| compound | symmetry | system | expt. | method | result |
|---|---|---|---|---|---|
| LaTi2Ga4(100) slab | I4/mmm | film thickness 13.7 Å | - | mBEEF | density of states within about 0.2 eV of the Fermi level 0.966 states/eV per atom |
| PtCu3Zn(001) slab | C2/m | film thickness 16.5 Å | - | vdW-DF-C09 | density of states within about 0.2 eV of the Fermi level 0.340 states/eV per atom |
| Hf2N(001) slab | Pnnm | film thickness 9.6 Å | - | HSE06 | density of states within about 0.2 eV of the Fermi level 0.425 states/eV per atom |
| YTi2Ir2 | I4/mmm | - | - | LDA | density of states within about 0.2 eV of the Fermi level 0.972 states/eV per atom |
| Y2TeS(11-20) slab | R3m | film thickness 7.9 Å | - | r²SCAN | density of states within about 0.2 eV of the Fermi level 0.646 states/eV per atom |
| LaAu2In(10-10) slab | P63/mmc | film thickness 12.5 Å | - | PBEsol | density of states within about 0.2 eV of the Fermi level 0.623 states/eV per atom |
| BaCu2Sb2 | P4/nmm | - | - | LDA | density of states within about 0.2 eV of the Fermi level 0.363 states/eV per atom |
| Ti2IrGe2(100) slab | C2/m | film thickness 8.7 Å | - | r²SCAN+SOC | density of states within about 0.2 eV of the Fermi level 0.657 states/eV per atom |
| PdS | P63/mmc | - | - | PBEsol | density of states within about 0.2 eV of the Fermi level 0.501 states/eV per atom; mean Fermi velocity 3.556 10⁵ m/s |
| Rb2AcOsO6(110) slab | Fm-3m | film thickness 12.3 Å | - | rMS-RPBEl | density of states within about 0.2 eV of the Fermi level 0.553 states/eV per atom |
| Co2AsTe2 | P63/mmc | - | - | HSE03 | density of states within about 0.2 eV of the Fermi level 0.248 states/eV per atom |
| corundum-type V2O3 | R-3c | - | ordered moment 1.2 μB (for V) | r²SCAN+D3(BJ) | density of states within about 0.2 eV of the Fermi level 0.506 states/eV per atom; spin polarisation near the Fermi level 100 %; largest spin moment on one atom 1.660 μB |
| BaScAu(101) slab | P4/nmm | film thickness 12.1 Å | - | r²SCAN | density of states within about 0.2 eV of the Fermi level 1.381 states/eV per atom |
| Rh8Al | I4/mmm | (110) surface, 5.7 Å film | - | HSE06 | density of states within about 0.2 eV of the Fermi level 0.910 states/eV per atom |
| LaYPd2In4 | Amm2 | - | - | HSE06 | density of states within about 0.2 eV of the Fermi level 0.500 states/eV per atom |
| ScAl2Si2(10-11) slab | P-3m1 | film thickness 9.3 Å | - | SCAN+rVV10 | density of states within about 0.2 eV of the Fermi level 0.353 states/eV per atom |